DFT results

linear response in PBEsol, with spin-orbit coupling run on LuAgPb [F-43m] finished: λ_ep including spin-orbit effects = 0.10
linear response in PBEsol, with spin-orbit coupling run on hexagonal RaAgAu [#187] finished: λ_ep including spin-orbit effects = 0.22